First-principles data

(11-20)-oriented Cs<sub>2</sub>BrCl surface [R-3m], thickness t = 7.5 Å | DFT (PBEsol) | electron affinity χ 1.47 eV
magnesium zinc chloride (MgZnCl<sub>4</sub>) [C2/m], 2D form, 2 ML | HSE06@PBE | electron affinity χ 2.97 eV
(11-20)-oriented Al<sub>2</sub>GaPAs<sub>2</sub> surface [P3m1], thickness t = 5.9 Å | DFT (PBE) | electron affinity χ 4.83 eV
(11-20)-oriented BP surface [R-3m], thickness t = 6.4 Å | hybrid DFT (HSE06) | electron affinity χ 4.57 eV
PbF2 [P212121], (001) surface, 12.1 Å film | PW91 | electron affinity χ 2.19 eV
romarchite (SnO), 2D form, 3 ML | r2SCAN+rVV10 | electron affinity χ 3.83 eV [observed: SnO (P4/nmm): electron affinity 3.8 eV (printed film about 4 nm thick, UPS)]
indium sulfide (InS) [P6<sub>3</sub>/mmc], 2D form, 1 monolayer | DFT-LDA | electron affinity χ 4.90 eV
cadmium chloride (CdCl<sub>2</sub>) [P-4m2], 2D form, 1 monolayer | r2SCAN+D3(BJ) | electron affinity χ 4.01 eV